Simulation summary

| compound | symmetry | method | shear modulus (Hill average) [GPa] | Young's modulus (Hill average) [GPa] | elastic constant C11 [GPa] | elastic constant C12 [GPa] | elastic constant C13 [GPa] | elastic constant C33 [GPa] |
|---|---|---|---|---|---|---|---|---|
| tetragonal PbSi4C5 | I-4 | PET-OMAD-S+D3(BJ) (machine-learned potential) | 142.0 | 343.3 | 349.9 | 105.8 | 133.2 | 323.0 |